Computed values

When an O vacancy holding one H (charge 0; as H on metal; the missing O was bonded to 5 Zn; nearest metals Zn at 2.0 Å, Zn at 2.2 Å, Zn at 2.2 Å, Zn at 2.4 Å and Zn at 2.5 Å) in amorphous Ga-Zn oxide (Ga:Zn = 1:5) is calculated with HSE06 hybrid DFT (remark: not checked against measurements; a learned potential made the glass; it may ionize in a larger cell), the energy relative to the average of the states with one more and one fewer electron (positive means this form is never stable) is 0.11 eV.

When an O vacancy holding one H (charge 0; as H on metal; the missing O was bonded to 1 In, 1 Ga and 1 Zn; nearest metals In at 1.5 Å, Ga at 1.8 Å, Zn at 2.2 Å, Zn at 3.4 Å and Zn at 3.5 Å) in amorphous InGaZnO4 of low density (5.24 g/cm³) is calculated with HSE06 hybrid DFT (remark: not checked against measurements; a learned potential made the glass), the energy relative to the average of the states with one more and one fewer electron (positive means this form is never stable) is 0.77 eV.

When an O vacancy holding one H (charge 0; as H on metal; the missing O was bonded to 4 Zn; nearest metals Zn at 1.9 Å, Zn at 2.1 Å, Zn at 2.1 Å, Zn at 2.7 Å and Zn at 3.3 Å) in amorphous In-Zn oxide (In:Zn = 1:3) is calculated with HSE06 hybrid DFT (remark: not checked against measurements; a learned potential made the glass; the structure isn't a minimum in HSE06; it may ionize in a larger cell), the energy relative to the average of the states with one more and one fewer electron (positive means this form is never stable) is 0.81 eV.

When interstitial H (charge 0; as H on metal; nearest metals Zn at 1.8 Å, Zn at 1.9 Å, Zn at 2.9 Å, Zn at 2.9 Å and Ga at 3.2 Å) in In-Ga-Zn oxide (amorphous, 1:1:4 metal atomic ratio) is calculated with HSE06 hybrid DFT (remark: not checked against measurements; a learned potential made the glass), the E(q) − ½[E(q−1) + E(q+1)], positive when this form is never stable, hydride only at -1 is 2.03 eV.

When an O vacancy with one H 2.8 Å away (charge 0; as H on metal; the missing O was bonded to 1 In, 1 Ga and 2 Zn; the metals nearest to the vacant site are Ga at 2.0 Å, In at 2.0 Å, Zn at 2.2 Å, Zn at 2.5 Å and In at 3.6 Å) in In-Ga-Zn oxide (amorphous, 3:2:1 metal atomic ratio) is calculated with HSE06 hybrid DFT (remark: not checked against measurements; a learned potential made the glass; it may ionize in a larger cell), the energy relative to the average of the states with one more and one fewer electron (positive means this form is never stable) is 1.13 eV.

We ran HSE06 hybrid DFT on an O vacancy (charge +1; the missing O was bonded to 2 Ga and 1 Zn; nearest metals Ga at 1.7 Å, Ga at 2.5 Å, Zn at 2.6 Å, Ga at 2.9 Å and Ga at 3.5 Å) in amorphous In-Ga-Zn oxide (In:Ga:Zn = 1:4:1) (remark: not checked against measurements; a learned potential made the glass; it may ionize in a larger cell) and found that its energy relative to the average of the states with one more and one fewer electron (positive means this form is never stable) is 0.51 eV.

We ran HSE06 hybrid DFT on an O vacancy with one H 3.5 Å away (charge 0; as H on metal; the missing O was bonded to 3 In; the metals nearest to the vacant site are In at 2.0 Å, In at 2.3 Å, In at 2.5 Å, In at 2.8 Å and Zn at 3.4 Å) in In-Ga-Zn oxide (amorphous, 5:1:6 metal atomic ratio) (remark: not checked against measurements; a learned potential made the glass; it may ionize in a larger cell) and found that its energy relative to the average of the states with one more and one fewer electron (positive means this form is never stable) is 1.49 eV.

When interstitial H (charge 0; as H on metal; nearest metals Zn at 1.7 Å, Zn at 1.8 Å, In at 3.0 Å, In at 3.1 Å and Zn at 3.2 Å) in amorphous indium-zinc oxide (1:1 In:Zn) is calculated with HSE06 hybrid DFT (remark: not checked against measurements; a learned potential made the glass; the structure isn't a minimum in HSE06), the E(q) − ½[E(q−1) + E(q+1)], positive when this form is never stable, hydride only at -1 is 2.16 eV.